First-principles data

| Crystal | Symmetry | Case | Functional | Perpendicular strain ε⊥ along the (11-20) normal [%] |
|---|---|---|---|---|
| Ga2Y | P6/mmm | biaxial ε∥ = -1.5%, (11-20) plane | GGA-PBEsol | 0.827 |
| wurtzite carborundum | - | biaxial ε∥ = -0.8%, (11-20) plane | GGA-PBEsol | 0.283 |